bare amorphous HfO2, reaction Mo(CO)6 → MoC6O6* (in which its C bonds to the surface's O), 1.19 nm² cell, gas at 10 Pa
functional: transition-state theory on r2SCAN+rVV10
remark: this method missed its lab check on sticking probabilities; one patch of a glass that a learned potential made; the product can fall back, so it assumes a further step that takes 1 s
log10 of the site-normalized net reaction rate in s⁻¹ at 150 °C, with competing channels neglected: 0.4
log10 of the site-normalized net reaction rate in s⁻¹ at 250 °C, with competing channels neglected: -2.5
log10 of the site-normalized net reaction rate in s⁻¹ at 350 °C, with competing channels neglected: -4.4
log10 of the site-normalized net reaction rate in s⁻¹ at 450 °C, with competing channels neglected: -5.8